Calculated properties

crystal, space group, system, theory, H atoms taken up per formula unit
Mg2O3Zn, P-3m1, element: H, the filling of voids (r²SCAN), 2